the gas-phase oxidative addition Rh(acac) + CH3OH → RhH(CH3O)(acac) (acac: acetylacetonate) was studied in PBE0-D3(BJ)//ωB97X-D3(BJ) (remark: the same calculation in ωB97M-V missed its lab check on activation energies; a ground state's spin is unsure), where its activation enthalpy at 298 K (from separated reactants, triplet path) equals 37.1 kJ/mol.
the gas-phase reaction AlF3(PH3) → AlF3 + PH3 was studied in a collision-limit estimate on r2SCAN-D4//PBE0-D3(BJ) (remark: not checked against measurements), where its log10 of an upper bound on the high-pressure rate constant in s⁻¹ (200 °C) equals 7.3, its log10 of an upper bound on the high-pressure rate constant in s⁻¹ (300 °C) equals 8.9 and its log10 of an upper bound on the high-pressure rate constant in s⁻¹ (400 °C) equals 10.1.
the gas-phase dissociation SnCl4(OMe2)⁺ (in loosely held pieces) → SnCl4 + Me2O⁺ was studied in ωB97M-V//ωB97X-D3(BJ) (remark: not checked against measurements), where its dissociation energy at 0 K equals 0.33 eV.
a single CH4 molecule on a suspended graphene membrane with one hydrogen-passivated pore (ten atoms of two fused rings removed, 8 edge sites, one H per site) was studied in RPBE-D3(0) on r2SCAN+rVV10 geometries (remark: r2SCAN+rVV10 missed its lab check on the few such cases measured; partly strain, at r2SCAN+rVV10's lattice constant), where its energy relative to the free gas (at the transition state for passing through) equals 0.090 eV and its barrier to pass through the sheet from its physisorption well equals 0.27 eV.